## zinc blende Al0.67Sc0.33N with Zn on 4.17% of the cation sites and Si on 4.17% of the cation sites, stress-free, one quasi-random Al28Sc16Si2Zn2N48 cell
r2SCAN results
remark: not checked against measurements
lattice constant a: 4.536 Å

## rutile-type TiO$_2$ with 1 substitutional Sr on the Ti sublattice and 1 vacancy on the O sublattice per 12-formula-unit cell, minimum-energy configuration among those examined, no residual stress, sp. gr. P1, rutile parent-cell axes (a ≤ b)
PBEsol results
remark: not checked against measurements; the rutile cell is probably only metastable; the rutile cell is partly reconstructed; the rutile cell can't hold a distortion that may lower it
lattice constant a: 4.573 Å
lattice constant b: 4.704 Å
lattice constant c: 2.992 Å
volume per formula unit: 32.14 Å³
largest deviation of a cell angle from 90°: 1.8 degrees

## polar orthorhombic (Pca21) HfO2 with Sc on 6.25% of the cation sites and V on 6.25% of the cation sites, stress-free, one quasi-random Hf28Sc2V2O64 cell
HSE06 results
remark: not checked against measurements
lattice constant a: 5.295 Å
lattice constant b: 5.010 Å
lattice constant c: 5.057 Å

## GaN:Sr,Ge (12.5 and 12.5 cat%, respectively), layered hexagonal structure with the layers fixed flat, zero pressure, one Ga$_{36}$Sr$_6$Ge$_6$N$_{48}$ SQS
r2SCAN results
remark: not checked against measurements
lattice constant a: 3.444 Å
lattice constant c: 4.934 Å

## cation-codoped polar orthorhombic ZrO$_2$ containing Mg (6.25% of cation sites) and Nb (12.5% of cation sites), zero pressure, one Zr$_{26}$Nb$_4$Mg$_2$O$_{64}$ SQS
r2SCAN results
remark: not checked against measurements
lattice constant a: 5.275 Å
lattice constant b: 5.039 Å
lattice constant c: 5.076 Å

## layered hexagonal (held flat) ZnO with Si on 2.08% of the cation sites and compensating vacancies on 2.08% of the cation sites, stress-free, one quasi-random Zn46SiO48 cell
r2SCAN+rVV10 results
remark: not checked against measurements
lattice constant a: 3.409 Å
lattice constant c: 4.429 Å

## Hf/C co-substituted B1-AlN (Hf on 2.08% of cation sites, C on 2.08% of anion sites), zero pressure, one Al$_{47}$HfCN$_{47}$ SQS
LDA results
remark: not checked against measurements
lattice constant a: 4.031 Å

## AlN:Zn,Ti (16.7 and 16.7 cat%, respectively), layered hexagonal structure with the layers fixed flat, +2% biaxial strain relative to the wurtzite phase's (0001) plane, one Al$_{32}$Zn$_8$Ti$_8$N$_{48}$ SQS cell
r2SCAN+rVV10 results
remark: not checked against measurements
lattice constant a: 3.227 Å
lattice constant c: 4.404 Å

## GaN in the flat-layer P6_3/mmc-type hexagonal structure (planarity imposed), 8.33% of cation sites occupied by In, -1% biaxial strain relative to the wurtzite phase's (0001) plane, one Ga$_{44}$In$_4$N$_{48}$ SQS cell
LDA results
remark: not checked against measurements
lattice constant a: 3.150 Å
lattice constant c: 5.228 Å

## GaN:Ca,Sn (12.5 and 12.5 cat%, respectively), layered hexagonal structure with the layers fixed flat, zero pressure, one Ga$_{36}$Ca$_6$Sn$_6$N$_{48}$ SQS
LDA results
remark: not checked against measurements
lattice constant a: 3.417 Å
lattice constant c: 4.653 Å

## rock salt ZnO with Na on 8.33% of the cation sites and Y on 8.33% of the cation sites, stress-free, one quasi-random Zn40Na4Y4O48 cell
r2SCAN results
remark: not checked against measurements
lattice constant a: 4.347 Å

## layered hexagonal (held flat) Zn0.67Mg0.33O with Ge on 4.17% of the cation sites and compensating vacancies on 4.17% of the cation sites, stress-free, one quasi-random Zn28Mg16Ge2O48 cell
r2SCAN+rVV10 results
remark: not checked against measurements
lattice constant a: 3.435 Å
lattice constant c: 4.315 Å

## polar orthorhombic ZrO$_2$ (space group 29) with cation-site Nd at 6.25% and compensating O vacancies on 1.56% of the O sublattice, (111)-oriented film at +2% biaxial strain, single Zr$_{30}$Nd$_2$O$_{63}$ special quasirandom structure
LDA results
remark: not checked against measurements
lattice constant a: 5.269 Å
lattice constant b: 5.080 Å
lattice constant c: 5.101 Å

## layered hexagonal (held flat) ZnO with Ge on 2.08% of the cation sites and compensating vacancies on 2.08% of the cation sites, stress-free, one quasi-random Zn46GeO48 cell
r2SCAN+rVV10 results
remark: not checked against measurements
lattice constant a: 3.413 Å
lattice constant c: 4.437 Å

## perovskite BaTiO$_3$ with 4 Ba replaced by La and 4 Ti by Ga in a supercell of 8 formula units, one SQS realization, cell and ions fully relaxed at 0 GPa, Cc, axes a$_{pc}$ ≤ b$_{pc}$ ≤ c$_{pc}$
r2SCAN+rVV10 results
remark: not checked against measurements
lattice constant a: 3.927 Å
lattice constant b: 3.927 Å
lattice constant c: 3.952 Å
volume per formula unit: 60.94 Å³
mean bond angle at the anions that join octahedra: 171.3 degrees
largest deviation of a cell angle from 90°: 0.1 degrees

## hexagonal Al$_{0.75}$Sc$_{0.25}$N (layered, basal planes fixed flat) with site occupancies of 8.33% Ti (cation) and 8.33% C (anion), zero pressure, one Al$_{32}$Sc$_{12}$Ti$_4$C$_4$N$_{44}$ SQS
r2SCAN results
remark: not checked against measurements
lattice constant a: 3.421 Å
lattice constant c: 4.294 Å